Relaxed structures from a DFT study of the gas-phase protolysis W(OH)2Br3 + H2O → W(OH)3Br2 + HBr

They can include metastable forms and fragments. Learned potentials proposed many of the starting structures.

A free molecule (3 Br, 2 H, 2 O and 1 W atoms, doublet), relaxed in ωB97X-D3(BJ):
8
pbc="F F F"
W 0.074 -0.246 0.218
Br -0.174 -2.607 0.729
Br 1.361 0.225 2.175
Br 0.176 2.165 -0.548
O 1.143 -0.585 -1.249
H 1.297 0.077 -1.937
O -1.725 0.085 0.474
H -2.152 0.885 0.137

A free molecule (2 Br, 3 H, 3 O and 1 W atoms, doublet), relaxed in ωB97X-D3(BJ):
9
pbc="F F F"
W 0.176 -0.213 0.269
Br -1.167 0.929 -1.581
Br 1.429 -1.337 2.017
O 0.89 -1.249 -1.095
H 0.507 -1.285 -1.982
O 1.085 1.412 0.498
H 0.795 2.12 -0.098
O -1.43 -0.27 1.196
H -2.285 -0.107 0.776

The reactants' complex (3 Br, 4 H, 3 O and 1 W atoms, doublet), relaxed in ωB97X-D3(BJ):
11
pbc="F F F"
W 0.322 -0.203 0.575
Br 0.205 -2.647 0.606
Br 1.82 0.004 2.454
Br 0.138 2.307 -0.015
O 1.623 -0.129 -0.753
H 1.933 0.663 -1.208
O -1.231 0.146 1.497
H -1.814 0.914 1.514
O -1.095 -0.371 -1.192
H -1.016 0.443 -1.717
H -0.886 -1.127 -1.761
